With HSE06, we obtain for V_O defect in the interface region of a-Al₂O₃ on a-SiO₂ (5.4 Å into the amorphous Al2O3 from interface 2, at a site bonded to 2 Al) (remark: one site in one model; this method missed its lab check) an isotropic 27Al hyperfine splitting constant of the atom bearing the most spin density, in the +1 charge state of 830.9 MHz.